monoclinic NaNbOCl4 (C2, No. 5) | BEEF-vdW | formation energy: -1.8 eV/atom
La3BiS3 (C2/m) | AM05 (remark: doubtful: it includes the strain energy of another functional's geometry) | formation energy: -1.7 eV/atom